First-principles data

Formula, Symmetry, Method, Net moment [μB/atom]
BaF6Rb, Pm-3, r2SCAN, 0.00
Rb2GaPuBr6, P21/c, r2SCAN+U, 0.00
CoO7Sr3Ta, Fmm2, r2SCAN+U, 0.00
rubidium ferrate, Pnma, r2SCAN+U, 0.00